Calculated properties

## FeB-type zirconium monogermanide
HSE results
density of electronic states g(E) within roughly 0.4 eV on either side of the Fermi level: 0.235 states/eV per atom

## Hf2Zr2MnFe3 (P4/mmm), 4 + 4 superlattice
HISS results
remark: doubtful: the cell isn't fully relaxed
density of electronic states g(E) within roughly 0.4 eV on either side of the Fermi level: 0.650 states/eV per atom
spin polarization P close to the Fermi level: -27.07 %
maximum local spin moment: 4.388 μB

## In2SbAs (P4/nmm), 2 + 2 superlattice
HSE results
density of electronic states g(E) within roughly 0.4 eV on either side of the Fermi level: 0.464 states/eV per atom

## trigonal C1 N1 Zr6 (P312)
DFT-LDA results
density of electronic states g(E) within roughly 0.4 eV on either side of the Fermi level: 0.890 states/eV per atom

## cubic O1 Ti1 Y3 (Pm-3m)
GGA-PBEsol results
density of electronic states g(E) within roughly 0.4 eV on either side of the Fermi level: 1.217 states/eV per atom
spin polarization P close to the Fermi level: 2.39 %

## hexagonal N1 O1 Ti2 (P-62m), 2/2 SL
vdW-DF3-opt2 results
density of electronic states g(E) within roughly 0.4 eV on either side of the Fermi level: 0.510 states/eV per atom

## trigonal ordered Ta0.5Nb0.5S2 (P-3m1), 2/2 SL
r²SCAN results
density of electronic states g(E) within roughly 0.4 eV on either side of the Fermi level: 0.488 states/eV per atom

## orthorhombic B1 Mn2 Ti1 (Cmcm)
r²SCAN results
density of electronic states g(E) within roughly 0.4 eV on either side of the Fermi level: 0.650 states/eV per atom
spin polarization P close to the Fermi level: 21.19 %
maximum local spin moment: 1.001 μB

## cubic Ti1 W1 (Pm-3m)
r2SCAN+SOC results
density of electronic states g(E) within roughly 0.4 eV on either side of the Fermi level: 1.466 states/eV per atom

## U2AsPS2 (P4/nmm), 1 + 1 superlattice
GGA-PBEsol results
density of electronic states g(E) within roughly 0.4 eV on either side of the Fermi level: 1.584 states/eV per atom
spin polarization P close to the Fermi level: 64.56 %
maximum local spin moment: 1.776 μB

## tetragonal Cr4 Ga1 (I4/m)
DFT-LDA results
density of electronic states g(E) within roughly 0.4 eV on either side of the Fermi level: 0.679 states/eV per atom

## monoclinic Ag2 As1 P1 Sn1 (P2/m), 1/1 SL
MS2 results
remark: doubtful: the k-mesh, or the interpolation on it, may be too coarse
density of electronic states g(E) within roughly 0.4 eV on either side of the Fermi level: 0.379 states/eV per atom

## rhombohedral Cd2 N1 Sc1 (R-3m)
AM05 results
density of electronic states g(E) within roughly 0.4 eV on either side of the Fermi level: 0.701 states/eV per atom

## hexagonal Co1 Pd3 (P63/mmc)
GGA-PBEsol results
density of electronic states g(E) within roughly 0.4 eV on either side of the Fermi level: 1.381 states/eV per atom
spin polarization P close to the Fermi level: -61.79 %
maximum local spin moment: 2.121 μB
expt.: Co1 Pd3 (phase not stated): ordered moment = 2 μB (for Co, neutron diffraction)

## VWC2 (Imm2)
GGA-PBEsol results
density of electronic states g(E) within roughly 0.4 eV on either side of the Fermi level: 0.661 states/eV per atom

## trigonal Ag2 As1 Bi1 Sr2 (P3m1)
WC results
density of electronic states g(E) within roughly 0.4 eV on either side of the Fermi level: 0.124 states/eV per atom

## orthorhombic C1 La2 Mg1 N1 (Cmmm), 1/1 SL
GGA-PBEsol results
density of electronic states g(E) within roughly 0.4 eV on either side of the Fermi level: 0.483 states/eV per atom

## monoclinic As2 Ca2 Eu1 Mg2 P2 Sr1 (Cm), 1/1 SL
r²SCAN results
density of electronic states g(E) within roughly 0.4 eV on either side of the Fermi level: 0.763 states/eV per atom
spin polarization P close to the Fermi level: 98.06 %
maximum local spin moment: 6.541 μB

## tetragonal Co1 Mn1 N2 (P-4m2), 2/2 SL
optB86b-vdW results
density of electronic states g(E) within roughly 0.4 eV on either side of the Fermi level: 0.767 states/eV per atom

## tetragonal Al1 Co4 Ga1 Nb2 (P4/mmm), 1/1 SL
DFT-LDA results
density of electronic states g(E) within roughly 0.4 eV on either side of the Fermi level: 0.768 states/eV per atom
spin polarization P close to the Fermi level: -2.18 %
maximum local spin moment: 0.809 μB

## orthorhombic B3 Cr1 Nb1 (Amm2), 1/1 SL
optPBE-vdW results
density of electronic states g(E) within roughly 0.4 eV on either side of the Fermi level: 0.472 states/eV per atom
spin polarization P close to the Fermi level: 8.56 %
maximum local spin moment: 1.194 μB

## orthorhombic diindium sulfide (In2S) (Cmcm)
HSE results
density of electronic states g(E) within roughly 0.4 eV on either side of the Fermi level: 0.182 states/eV per atom

## monoclinic Mo1 Se4 Zr1 (Cm)
HSE06+D3(BJ) results
density of electronic states g(E) within roughly 0.4 eV on either side of the Fermi level: 0.344 states/eV per atom

## hexagonal rhenium ditelluride (ReTe2) (P63/mmc)
TASK results
density of electronic states g(E) within roughly 0.4 eV on either side of the Fermi level: 0.588 states/eV per atom